{"formula": "Ba-Au-Zn compound Ba2Au3Zn6", "sg": "No. 189", "case": "197Au Mössbauer spectroscopy", "xc": "DFT-r2SCAN", "quadrupolar splitting for Au [mm/s]": 2.47, "Au-site V_zz [×10²¹ V/m²]": 21.0, "asymmetry parameter η of the Au EFG tensor": 0.84}
{"formula": "Sr-Pt-Au compound SrPt2Au3", "sg": "No. 191", "case": "197Au Mössbauer spectroscopy", "xc": "DFT-r2SCAN", "quadrupolar splitting for Au [mm/s]": 2.97, "Au-site V_zz [×10²¹ V/m²]": 27.2, "asymmetry parameter η of the Au EFG tensor": 0.42}
{"formula": "hafnium gold carbide Hf2AuC", "sg": "No. 194", "case": "197Au Mössbauer spectroscopy", "xc": "DFT-r2SCAN", "quadrupolar splitting for Au [mm/s]": -4.57, "Au-site V_zz [×10²¹ V/m²]": -43.1, "asymmetry parameter η of the Au EFG tensor": 0.00}
{"formula": "palladium gold germanide Pd14AuGe", "sg": "No. 38", "case": "197Au Mössbauer spectroscopy", "xc": "DFT-r2SCAN", "quadrupolar splitting for Au [mm/s]": 1.48, "Au-site V_zz [×10²¹ V/m²]": 13.9, "asymmetry parameter η of the Au EFG tensor": 0.17}
{"formula": "RhIrAs6", "sg": "C2/m", "case": "193Ir Mössbauer spectrum", "xc": "DFT-r2SCAN", "quadrupolar splitting for Ir [mm/s]": -0.37, "Ir-site V_zz [×10²¹ V/m²]": -2.38, "asymmetry parameter η of the Ir EFG tensor": 0.14}
{"formula": "Ir-In compound IrIn5", "sg": "No. 140", "case": "193Ir Mössbauer spectroscopy", "xc": "DFT-r2SCAN", "quadrupolar splitting for Ir [mm/s]": -0.27, "Ir-site V_zz [×10²¹ V/m²]": -1.77, "asymmetry parameter η of the Ir EFG tensor": 0.00}
{"formula": "AuOCl", "sg": "R-3", "case": "197Au Mössbauer spectrum", "xc": "DFT-r2SCAN", "quadrupolar splitting for Au [mm/s]": 0.75, "Au-site V_zz [×10²¹ V/m²]": 6.91, "asymmetry parameter η of the Au EFG tensor": 0.42}
{"formula": "zirconium gold boride Zr2AuB2", "sg": "No. 65", "case": "197Au Mössbauer spectroscopy", "xc": "DFT-r2SCAN", "quadrupolar splitting for Au [mm/s]": 0.22}
{"formula": "Pd-Ag-Au compound Pd9Ag2Au", "sg": "No. 123", "case": "197Au Mössbauer spectroscopy", "xc": "DFT-r2SCAN", "quadrupolar splitting for Au [mm/s]": -0.04}
{"formula": "Zr3PdAu2Al3", "sg": "P-62m", "case": "197Au Mössbauer spectrum", "xc": "DFT-r2SCAN", "quadrupolar splitting for Au [mm/s]": -1.76, "Au-site V_zz [×10²¹ V/m²]": -16.6, "asymmetry parameter η of the Au EFG tensor": 0.00}
{"formula": "Lu-Au-Sn compound Lu2Au2Sn", "sg": "No. 136", "case": "197Au Mössbauer spectroscopy", "xc": "DFT-r2SCAN", "quadrupolar splitting for Au [mm/s]": 1.25, "Au-site V_zz [×10²¹ V/m²]": 11.2, "asymmetry parameter η of the Au EFG tensor": 0.56}
{"formula": "rubidium rhodium iridium antimonide RbRhIrSb2", "sg": "No. 119", "case": "193Ir Mössbauer spectroscopy", "xc": "r2SCAN+rVV10", "quadrupolar splitting for Ir [mm/s]": 1.63, "Ir-site V_zz [×10²¹ V/m²]": 10.6, "asymmetry parameter η of the Ir EFG tensor": 0.00}
{"formula": "Ru-Ir-Ga compound Ru4IrGa5", "sg": "No. 123", "case": "193Ir Mössbauer spectroscopy", "xc": "DFT-r2SCAN", "quadrupolar splitting for Ir [mm/s]": -0.79, "Ir-site V_zz [×10²¹ V/m²]": -5.14, "asymmetry parameter η of the Ir EFG tensor": 0.00}
{"formula": "lanthanum ruthenium iridium germanide LaRuIrGe2", "sg": "No. 119", "case": "193Ir Mössbauer spectroscopy", "xc": "DFT-r2SCAN", "quadrupolar splitting for Ir [mm/s]": 1.04, "Ir-site V_zz [×10²¹ V/m²]": 6.78, "asymmetry parameter η of the Ir EFG tensor": 0.00}
{"formula": "Mg6IrPt2", "sg": "P-3m1", "case": "193Ir Mössbauer spectrum", "xc": "DFT-r2SCAN", "quadrupolar splitting for Ir [mm/s]": 0.52, "Ir-site V_zz [×10²¹ V/m²]": 3.38, "asymmetry parameter η of the Ir EFG tensor": 0.00}
{"formula": "Ag2AuGa2", "sg": "C2/c", "case": "197Au Mössbauer spectrum", "xc": "DFT-r2SCAN", "quadrupolar splitting for Au [mm/s]": 1.49, "Au-site V_zz [×10²¹ V/m²]": 13.4, "asymmetry parameter η of the Au EFG tensor": 0.52}